formula  symmetry  theory  remark  result
double perovskite MgNd2TiO6  -  rigid-ion Morse (force field)  -  shear modulus (Hill average) 73.02 GPa; Young's modulus (Hill average) 186.6 GPa; Poisson's ratio (Hill average) 0.277; longitudinal speed of sound in a polycrystal 6.203 km/s; transverse speed of sound in a polycrystal 3.443 km/s; elastic Debye temperature 494.5 K
Co3PdNi  Cmcm  SevenNet-0 (machine-learned potential)  -  shear modulus (Hill average) 49.05 GPa; Young's modulus (Hill average) 134.9 GPa; Poisson's ratio (Hill average) 0.376; longitudinal speed of sound in a polycrystal 5.083 km/s; transverse speed of sound in a polycrystal 2.268 km/s; elastic Debye temperature 333.6 K
Ta5VCr2  I4/mmm  MACE-MPA-0 (machine-learned potential)  -  shear modulus (Hill average) 66.87 GPa; Young's modulus (Hill average) 181.9 GPa; highest zone-centre vibration of the computed cell 252.0 cm⁻¹; energy of mixing from V3Cr and Ta3Cr in the P4/mmm structure 23.97 meV/atom; Poisson's ratio (Hill average) 0.360; longitudinal speed of sound in a polycrystal 4.716 km/s
Mn3Si4  I4/mmm  MACE-MPA-0 (machine-learned potential)  -  shear modulus (Hill average) 56.17 GPa; Young's modulus (Hill average) 150.4 GPa; elastic constant C11 234.4 GPa; elastic constant C12 123.2 GPa; elastic constant C13 95.09 GPa; elastic constant C33 309.4 GPa
LaAlPb2  P-3m1  SevenNet-0 (machine-learned potential)  -  shear modulus (Hill average) 7.51 GPa; Young's modulus (Hill average) 21.23 GPa; elastic constant C11 56.17 GPa; elastic constant C12 39.22 GPa; elastic constant C13 32.51 GPa; elastic constant C33 51.01 GPa
Au3GeSb  P-1  MACE-MPA-0 (machine-learned potential)  doubtful  shear modulus (Hill average) 10.06 GPa; Young's modulus (Hill average) 28.80 GPa; Poisson's ratio (Hill average) 0.431; longitudinal speed of sound in a polycrystal 2.670 km/s; transverse speed of sound in a polycrystal 0.927 km/s; elastic Debye temperature 111.5 K
ScPO3  R3m  SOGGA11  -  shear modulus (Hill average) 17.72 GPa; Young's modulus (Hill average) 49.06 GPa; elastic constant C11 146.9 GPa; elastic constant C12 81.20 GPa; elastic constant C13 47.25 GPa; elastic constant C33 66.79 GPa
PtPd5Ag4  P4/mmm  MACE-MPA-0 (machine-learned potential)  -  shear modulus (Hill average) 42.85 GPa; Young's modulus (Hill average) 115.0 GPa; elastic constant C11 195.5 GPa; elastic constant C12 57.58 GPa; elastic constant C13 108.0 GPa; elastic constant C33 153.7 GPa
KNaCd2Sb2  P-3m1  PET-OMAD-S (machine-learned potential)  -  shear modulus (Hill average) 13.05 GPa; Young's modulus (Hill average) 32.96 GPa; elastic constant C11 61.81 GPa; elastic constant C12 21.84 GPa; elastic constant C13 13.47 GPa; elastic constant C33 20.95 GPa
Rh5CuAl4  P4/mmm  SevenNet-l3i5 (machine-learned potential)  -  shear modulus (Hill average) 59.33 GPa; Young's modulus (Hill average) 161.9 GPa; elastic constant C11 249.8 GPa; elastic constant C12 174.9 GPa; elastic constant C13 177.0 GPa; elastic constant C33 237.4 GPa
Ta3V3Co10  Imm2  PET-OMat-S (machine-learned potential)  -  shear modulus (Hill average) 76.53 GPa; Young's modulus (Hill average) 205.9 GPa; highest zone-centre vibration of the computed cell 293.7 cm⁻¹; energy of mixing from V3Co5 and Ta3Co5 in the Cmmm structure -10.02 meV/atom; Poisson's ratio (Hill average) 0.345; longitudinal speed of sound in a polycrystal 5.466 km/s
Ca2Cu2AsSb  P-6m2  MACE-MPA-0 (machine-learned potential)  -  shear modulus (Hill average) 34.45 GPa; Young's modulus (Hill average) 85.89 GPa; elastic constant C11 128.9 GPa; elastic constant C12 46.55 GPa; elastic constant C13 34.60 GPa; elastic constant C33 60.27 GPa
ScCo2Ga3  Cmcm  MACE-MPA-0 (machine-learned potential)  -  shear modulus (Hill average) 45.46 GPa; Young's modulus (Hill average) 120.0 GPa; Poisson's ratio (Hill average) 0.319; longitudinal speed of sound in a polycrystal 4.960 km/s; transverse speed of sound in a polycrystal 2.555 km/s; elastic Debye temperature 347.1 K
HfZrTi2Fe4Ir4Ga4  I-42m  PET-OMat-S (machine-learned potential)  -  shear modulus (Hill average) 92.66 GPa; Young's modulus (Hill average) 239.9 GPa; highest zone-centre vibration of the computed cell 302.6 cm⁻¹; energy of mixing from HfTiFe2Ir2Ga2 and ZrTiFe2Ir2Ga2 in the P-4m2 structure 0.117 meV/atom; Poisson's ratio (Hill average) 0.295; longitudinal speed of sound in a polycrystal 5.166 km/s
Ag2SnSi3As6  P1  r²SCAN  -  shear modulus (Hill average) 29.72 GPa; Young's modulus (Hill average) 77.39 GPa; highest zone-centre vibration of the computed cell 404.6 cm⁻¹; energy of mixing from AgSn2As3 and AgSi2As3 in the Cc structure 10.90 meV/atom; Poisson's ratio (Hill average) 0.302; longitudinal speed of sound in a polycrystal 4.529 km/s
Ir12Co2Ru  I4/m  PET-OMat-S (machine-learned potential)  -  shear modulus (Hill average) 196.6 GPa; Young's modulus (Hill average) 485.0 GPa; elastic constant C11 535.7 GPa; elastic constant C12 174.6 GPa; elastic constant C13 202.1 GPa; elastic constant C33 498.8 GPa
Co5InAl4  P4/mmm  PET-OMat-S (machine-learned potential)  -  shear modulus (Hill average) 91.17 GPa; Young's modulus (Hill average) 230.5 GPa; elastic constant C11 255.6 GPa; elastic constant C12 110.5 GPa; elastic constant C13 125.0 GPa; elastic constant C33 234.6 GPa
CoRh3Ni4Cu6  Pm  PET-OMat-S (machine-learned potential)  -  shear modulus (Hill average) 75.23 GPa; Young's modulus (Hill average) 196.4 GPa; highest zone-centre vibration of the computed cell 278.9 cm⁻¹; energy of mixing from Co2Ni2Cu3 and Rh2Ni2Cu3 in the R-3m structure 2.886 meV/atom; Poisson's ratio (Hill average) 0.305; longitudinal speed of sound in a polycrystal 5.277 km/s
LiBaBi  P4/nmm  PET-OMAD-S (machine-learned potential)  -  shear modulus (Hill average) 17.46 GPa; Young's modulus (Hill average) 42.26 GPa; elastic constant C11 54.55 GPa; elastic constant C12 9.21 GPa; elastic constant C13 12.92 GPa; elastic constant C33 40.77 GPa
Co2Pt4Ni3  C2/m  EAM (force field)  -  shear modulus (Hill average) 49.72 GPa; Young's modulus (Hill average) 137.7 GPa; Poisson's ratio (Hill average) 0.385; longitudinal speed of sound in a polycrystal 4.096 km/s; transverse speed of sound in a polycrystal 1.770 km/s; elastic Debye temperature 256.6 K
MoInO4  P2_1/c  PBEsol  -  shear modulus (Hill average) 58.46 GPa; Young's modulus (Hill average) 156.2 GPa; Poisson's ratio (Hill average) 0.336; longitudinal speed of sound in a polycrystal 6.092 km/s; transverse speed of sound in a polycrystal 3.025 km/s; elastic Debye temperature 442.7 K
MgCoSn  P4/nmm  MACE-MPA-0 (machine-learned potential)  -  shear modulus (Hill average) 18.31 GPa; Young's modulus (Hill average) 50.59 GPa; elastic constant C11 126.8 GPa; elastic constant C12 24.82 GPa; elastic constant C13 49.36 GPa; elastic constant C33 146.5 GPa
BaCo6As4  I4/mmm  SevenNet-0 (machine-learned potential)  -  shear modulus (Hill average) 32.66 GPa; Young's modulus (Hill average) 88.72 GPa; elastic constant C11 160.9 GPa; elastic constant C12 73.49 GPa; elastic constant C13 87.94 GPa; elastic constant C33 123.5 GPa
Li2Al2SeS3  C2  PET-MAD-S 1.6 (machine-learned potential)  -  shear modulus (Hill average) 23.64 GPa; Young's modulus (Hill average) 60.41 GPa; highest zone-centre vibration of the computed cell 430.9 cm⁻¹; energy of mixing from LiAlS2 and LiAlSe2 in the I-42d structure 3.018 meV/atom; Poisson's ratio (Hill average) 0.278; longitudinal speed of sound in a polycrystal 5.609 km/s